Computed values

Q: What does HSE06 give for RbZnAuS2 [Cmme]?
A: The lowest zone-center optical phonon frequency (negative if imaginary) is 27.36 cm-1.

Q: What does PBEsol give for rhombohedral V3Mo2 [No. 166]?
A: The lowest zone-center optical phonon frequency (negative if imaginary) is 207.7 cm-1, the basal-plane ρ_e-ph at 300 K is 11.67 micro-ohm cm, the ρ_ph(300 K) along c is 11.46 micro-ohm cm, the electron-phonon coupling parameter is 0.370 and the electronic mean free path at T = 300 K is 7.275 nm.

Q: What does PBEsol give for rhombohedral Cd5MgSSe5 [No. 146]?
A: The lowest zone-center optical phonon frequency (negative if imaginary) is 35.24 cm-1.

Q: What does MACE-MPA-0 (machine-learned potential) give for monoclinic Ca2Sc2O5 [No. 12]?
A: The lowest zone-center optical phonon frequency (negative if imaginary) is 141.8 cm-1.

Q: What does r2SCAN give for trigonal VTi2SiC4 [No. 156] (-0.5% uniaxial strain along [11-20])?
A: The lowest zone-center optical phonon frequency (negative if imaginary) is 94.40 cm-1.

Q: What does r2SCAN give for hexagonal ZrCuSn [No. 186] (+1.5% biaxial strain in the (0001) plane, other dimensions held)?
A: The lowest zone-center optical phonon frequency (negative if imaginary) is 93.38 cm-1.

Task: estimate the HSE06 result for orthorhombic CuIr3 [No. 65] (-2.4% uniaxial strain along [100]).
Answer: lowest zone-center optical phonon frequency (negative if imaginary) 67.24 cm-1

Task: estimate the HSE12s result for Ti3Rh [Fm-3m] (remark: not the ground state).
Answer: lowest zone-center optical phonon frequency (negative if imaginary) 179.0 cm-1

Q: What does r2SCAN give for monoclinic Ba2Rh2Si3Ge3 [No. 5] (-0.75% uniaxial strain along [001])?
A: The lowest zone-center optical phonon frequency (negative if imaginary) is 80.00 cm-1.

Task: estimate the PBEsol result for orthorhombic TaV3CN [No. 44].
Answer: lowest zone-center optical phonon frequency (negative if imaginary) 138.0 cm-1

Q: What does PBEsol give for hexagonal Ni2Si3 [No. 194]?
A: The lowest zone-center optical phonon frequency (negative if imaginary) is 102.2 cm-1.

Q: What does LDA give for cubic LiHfRhSi [No. 216]?
A: The lowest zone-center optical phonon frequency (negative if imaginary) is 200.8 cm-1.